Formula, Space group, System, Method, Remark, Result
beta-Si3N4, P63/m, "Se on N's site, on the N site with 3 Si neighbours at a mean 1.73 Å, net spin 1 μB at charge +2 and 0 μB at charge +1, in a metastable form at charge +1", HISS + one-dimensional multiphonon theory with HSE06 coupling, "such values missed their lab check badly, and real capture can be far faster", "direct nonradiative multiphonon hole capture cross section at room temperature, initial charge state +1 2.7e-18 cm²"
4H-SiC, -, "W-for-Si substitution, Si(k) site, total magnetization 0 μ_B (q = +2) and 1 μ_B (q = +1)", r2SCAN + one-dimensional multiphonon theory with HSE06 coupling, "other routes probably dominate; such values missed their lab check badly, and real capture can be far faster", "direct nonradiative multiphonon hole capture cross section at room temperature, initial charge state +1 1.7e-20 cm²"
InGaZnO4, P2/m, "In-site vacancy, cation-ordered model, 6-fold O-coordinated In site, mean neighbour distance 2.19 Å, spin moment 1 μB at charge 0 and 2 μB at charge -1, higher-energy local minimum at charge 0", HSE06 + one-dimensional multiphonon theory, "may be a broken-symmetry spin state; one charge is never the lowest (negative U); the carrier changes its orbital on the way; from an extrapolated curve; other routes probably dominate; near or past the s-wave limit, so it only shows fast capture; such values missed their lab check badly, and real capture can be far faster", "direct nonradiative multiphonon hole capture cross section at room temperature, initial charge state -1 3.4e-15 cm²; direct nonradiative multiphonon hole capture cross section at T = 150 K, initial charge state -1 2.4e-15 cm²; direct nonradiative multiphonon hole capture cross section at T = 450 K, initial charge state -1 3.8e-15 cm²; hole capture coefficient Cp at room temperature by direct multiphonon capture, initial charge state -1 2.8e-08 cm³/s; activation energy of the hole capture cross section near 300 K for charge state -1 0.01 eV"
Si, -, "pair made of a H interstitial and a Fe interstitial, total magnetic moment 2 μB for q = +1 and 3 μB for q = 0, metastable configuration at q = +1", HSE06 + one-dimensional multiphonon theory, "such values missed their lab check badly, and real capture can be far faster", "direct nonradiative multiphonon hole capture cross section at room temperature, initial charge state 0 7.9e-15 cm²; direct nonradiative multiphonon hole capture cross section at T = 150 K, initial charge state 0 7e-15 cm²; direct nonradiative multiphonon hole capture cross section at T = 450 K, initial charge state 0 7.9e-15 cm²; hole capture coefficient Cp at room temperature by direct multiphonon capture, initial charge state 0 1.2e-07 cm³/s; activation energy of the hole capture cross section near 300 K for charge state 0 0.00 eV"